Computed values

amorphous oxide with a metal composition of In:Ga:Zn = 3:2:1, In atom (bonded to 5 O; to 6 O without the defect; 2.78 Å from the defect) at an O vacancy with one H 6.8 Å away (charge +1; as H on metal; the missing O was bonded to 2 In, 1 Ga and 1 Zn; the metals nearest to the vacant site are Zn at 1.9 Å, In at 1.9 Å, Ga at 2.3 Å, In at 2.5 Å and In at 3.4 Å)
functional: r²SCAN
remark: such values missed their lab check, which had only other elements; a learned potential made the glass; includes a lasting rearrangement of the glass
C_Q (e²qQ/h) of ¹¹⁵In: 264 MHz
η_Q: 0.42

amorphous oxide with a metal composition of In:Ga:Zn = 10:1:1, In atom (bonded to 6 O; 3.64 Å from the defect) at an O vacancy with one H 2.5 Å away (charge -1; as H on metal; the missing O was bonded to 2 In and 1 Ga; the metals nearest to the vacant site are In at 1.4 Å, Ga at 1.6 Å, In at 2.2 Å, In at 3.2 Å and In at 3.5 Å)
functional: r²SCAN
remark: such values missed their lab check, which had only other elements; a learned potential made the glass; metals trap two of the electrons, and in HSE06 such forms are almost never as stable as charge +1
C_Q (e²qQ/h) of ¹¹⁵In: -200 MHz
η_Q: 0.32

amorphous ternary oxide containing indium and zinc in a mole ratio of 5 to 1, In atom (neighbours O at 2.10, 2.15, 2.20 and 2.20 Å; H at 1.82 Å; nearest metal Zn at 3.28 Å; 1.82 Å from the defect) at an O vacancy holding two H (charge 0; as two H on metals; the missing O was bonded to 3 In; nearest metals In at 1.8 Å, In at 2.3 Å, In at 2.4 Å, In at 3.1 Å and In at 3.3 Å)
functional: HSE06 on r2SCAN geometries
remark: such values missed their lab check, which had only other elements; a learned potential made the glass
C_Q (e²qQ/h) of ¹¹⁵In: 268 MHz
η_Q: 0.55

In₂O₃ in the amorphous state, In atom (bonded to 6 O at 2.06 to 2.30 Å), defect-free, quenched sample 6
functional: r2SCAN with semicore states
remark: such values missed their lab check, which had only other elements; a learned potential made the glass
C_Q (e²qQ/h) of ¹¹⁵In: 146 MHz

melt-quenched amorphous InGaZnO₄ (quench rate 270 K/ps), In atom (bonded to 5 O; to 6 O without the defect; 3.49 Å from the defect) at an O vacancy with one H 4.6 Å away (charge +1; as H on metal; the missing O was bonded to 1 In and 3 Zn; the metals nearest to the vacant site are Zn at 1.9 Å, Zn at 2.3 Å, In at 2.6 Å, Zn at 2.9 Å and Ga at 3.2 Å)
functional: HSE06 on r2SCAN geometries
remark: such values missed their lab check, which had only other elements; a learned potential made the glass; includes a lasting rearrangement of the glass
C_Q (e²qQ/h) of ¹¹⁵In: 374 MHz

amorphous ternary oxide containing indium and zinc in a mole ratio of 1 to 1, In atom (bonded to 5 O and 1 H; to 6 O without the defect; 2.44 Å from the defect) at an O vacancy with one H 4.2 Å away (charge +1; as H on metal; the missing O was bonded to 3 In and 1 Zn; the metals nearest to the vacant site are In at 2.0 Å, In at 2.3 Å, In at 2.5 Å, Zn at 2.6 Å and Zn at 2.6 Å)
functional: LAK on r2SCAN geometries
remark: such values missed their lab check, which had only other elements; a learned potential made the glass
C_Q (e²qQ/h) of ¹¹⁵In: -354 MHz

amorphous oxide with a metal composition of In:Ga:Zn = 2:1:2, In atom (bonded to 4 O at 2.04 to 2.15 Å), defect-free, quenched sample 7
functional: LAK on r2SCAN geometries
remark: such values missed their lab check, which had only other elements; a learned potential made the glass
C_Q (e²qQ/h) of ¹¹⁵In: 256 MHz

amorphous ternary oxide containing indium and zinc in a mole ratio of 1 to 5, In atom (bonded to 4 O; to 5 O without the defect; 2.63 Å from the defect) at an O vacancy (charge 0; the missing O was bonded to 1 In and 3 Zn; nearest metals Zn at 1.3 Å, Zn at 1.5 Å, Zn at 2.1 Å, In at 2.6 Å and In at 3.4 Å)
functional: HSE06 on r2SCAN geometries
remark: such values missed their lab check, which had only other elements; a learned potential made the glass; includes a lasting rearrangement of the glass; the sign means little, as η is near 1
C_Q (e²qQ/h) of ¹¹⁵In: -266 MHz

amorphous ternary oxide containing indium and zinc in a mole ratio of 2 to 1, In atom (neighbours O at 2.06, 2.10, 2.11, 2.17 and 2.19 Å; nearest metal Zn at 3.17 Å; 2.39 Å from the defect) at an O vacancy (charge +2; the missing O was bonded to 2 In and 1 Zn; nearest metals In at 2.4 Å, Zn at 2.6 Å, In at 2.8 Å, In at 3.0 Å and In at 3.1 Å)
functional: r²SCAN
remark: such values missed their lab check, which had only other elements; a learned potential made the glass; the sign means little, as η is near 1
C_Q (e²qQ/h) of ¹¹⁵In: -247 MHz
η_Q: 0.93

amorphous oxide with a metal composition of In:Ga:Zn = 3:1:1, In atom (bonded to 6 O at 2.15 to 2.28 Å), defect-free, quenched sample 6
functional: LAK on r2SCAN geometries
remark: such values missed their lab check, which had only other elements; a learned potential made the glass
C_Q (e²qQ/h) of ¹¹⁵In: -101 MHz

amorphous oxide with a metal composition of In:Ga:Zn = 1:1:2, In atom (bonded to 5 O; 2.73 Å from the defect) at an O vacancy (charge +2; the missing O was bonded to 1 In and 2 Zn; nearest metals Zn at 2.0 Å, Zn at 2.4 Å, In at 2.7 Å, Ga at 3.1 Å and Ga at 3.5 Å)
functional: r²SCAN
remark: such values missed their lab check, which had only other elements; a learned potential made the glass
C_Q (e²qQ/h) of ¹¹⁵In: -406 MHz
η_Q: 0.52

amorphous In-Ga-Zn oxide (In:Ga:Zn = 3:1:2), In atom (bonded to 5 O; 3.17 Å from the defect) at interstitial H (charge -1; as a hydroxyl; nearest metals Ga at 2.3 Å, In at 2.6 Å, In at 2.8 Å, In at 2.8 Å and Ga at 3.0 Å)
functional: LAK on r2SCAN geometries
remark: such values missed their lab check, which had only other elements; a learned potential made the glass; it may ionize in a larger cell; metals trap two of the electrons, and in HSE06 such forms are almost never as stable as charge +1
C_Q (e²qQ/h) of ¹¹⁵In: -250 MHz

amorphous ternary oxide containing indium and zinc in a mole ratio of 1 to 2, In atom (bonded to 6 O; 3.07 Å from the defect) at an O vacancy holding one H (charge -1; as H on metal; the missing O was bonded to 2 In and 2 Zn; nearest metals Zn at 1.9 Å, In at 1.9 Å, Zn at 2.4 Å, In at 2.6 Å and Zn at 3.0 Å)
functional: r²SCAN
remark: such values missed their lab check, which had only other elements; a learned potential made the glass; it may ionize in a larger cell; metals trap two of the electrons, and in HSE06 such forms are almost never as stable as charge +1
C_Q (e²qQ/h) of ¹¹⁵In: 137 MHz
η_Q: 0.70

amorphous ternary oxide containing indium and gallium in a mole ratio of 1 to 1, In atom (bonded to 6 O; 2.73 Å from the defect) at an O vacancy holding one H (charge -1; as H on metal; the missing O was bonded to 3 In and 1 Ga; nearest metals Ga at 1.7 Å, In at 2.0 Å, In at 2.4 Å, In at 2.7 Å and In at 2.9 Å)
functional: r²SCAN
remark: such values missed their lab check, which had only other elements; a learned potential made the glass; the structure isn't a minimum in HSE06; it may ionize in a larger cell; metals trap two of the electrons, and in HSE06 such forms are almost never as stable as charge +1
C_Q (e²qQ/h) of ¹¹⁵In: -196 MHz
η_Q: 0.53

amorphous oxide with a metal composition of In:Ga:Zn = 2:1:3, In atom (bonded to 5 O at 2.07 to 2.24 Å), defect-free, quenched sample 4
functional: r2SCAN with semicore states
remark: such values missed their lab check, which had only other elements; a learned potential made the glass
C_Q (e²qQ/h) of ¹¹⁵In: 273 MHz

amorphous oxide with a metal composition of In:Ga:Zn = 1:3:6, In atom (bonded to 6 O; 3.80 Å from the defect) at an O vacancy (charge 0; the missing O was bonded to 2 Ga and 1 Zn; nearest metals Ga at 1.0 Å, Ga at 2.0 Å, Zn at 2.4 Å, Zn at 3.1 Å and Zn at 3.6 Å)
functional: HSE06 on r2SCAN geometries
remark: such values missed their lab check, which had only other elements; a learned potential made the glass
C_Q (e²qQ/h) of ¹¹⁵In: 233 MHz